- Ni1 Pd1 Si2 (Pmc2_1), Mg at infinite dilution: r²SCAN E_sol(Mg) -0.23 eV, solution energy of Mg at the solubility limit 0.47 eV, change in crystal volume on incorporating a single magnesium impurity 3.5 Å^3
- Hf5MoN6 (C2/m), dilute Mg solute: r²SCAN E_sol(Mg) -2.37 eV, solution energy of Mg at the solubility limit -0.88 eV, change in crystal volume on incorporating a single magnesium impurity -2.6 Å^3
- Co1 Ni1 Si4 (P4/mmm), Mg at infinite dilution: r²SCAN E_sol(Mg) 0.60 eV, solution energy of Mg at the solubility limit 0.92 eV, change in crystal volume on incorporating a single magnesium impurity 6.5 Å^3
- Co2 Ir1 (Cm), Mg at infinite dilution: r²SCAN E_sol(Mg) -0.08 eV, solution energy of Mg at the solubility limit 1.16 eV, change in crystal volume on incorporating a single magnesium impurity 4.5 Å^3